{"compound": "K2AgO(NO3)", "space_group": "Pca21", "method": "HSE06", "calculated minimum direct band gap [eV]": 2.16}
{"compound": "chalcopyrite copper iron selenide", "method": "HSE06", "calculated minimum direct band gap [eV]": 1.52, "calculated SOC-corrected band gap [eV]": 1.39}
{"compound": "triclinic Bi2ZrO5", "space_group": "P1", "method": "r2SCAN+rVV10", "calculated minimum direct band gap [eV]": 1.84}
{"compound": "triclinic Cu2CoScO5", "space_group": "P-1", "method": "r2SCAN+U", "calculated minimum direct band gap [eV]": 0.95}
{"compound": "orthorhombic Cd2TaN3", "space_group": "Cmc21", "method": "r2SCANh", "calculated minimum direct band gap [eV]": 2.88, "calculated SOC-corrected band gap [eV]": 2.18, "D_calc [g/cm^3]": 8.10, "energy relative to competing phases [meV/atom]": 133}
{"compound": "orthorhombic SrZnTe2", "space_group": "Pnma", "method": "r2SCAN", "calculated minimum direct band gap [eV]": 1.70}
{"compound": "monoclinic CoMn2O5", "space_group": "Pm", "method": "r2SCAN+U", "calculated minimum direct band gap [eV]": 0.93}
{"compound": "tetragonal Ba2MnTaO6", "space_group": "I4/mmm", "method": "HSE06", "calculated minimum direct band gap [eV]": 3.06, "D_calc [g/cm^3]": 7.53}